## amorphous Ti0.7Al0.3O1.85 on GaN
r2SCAN results
remark: a learned potential made the glass
gate dielectric density: 3.023 g/cm3
ε∞ of the gate dielectric: 3.773

## amorphous Al0.8Zr0.2O1.6 on Si
r2SCAN results
remark: a learned potential made the glass; this method failed its lab check
gate dielectric density: 3.479 g/cm3
ε∞ of the gate dielectric: 3.009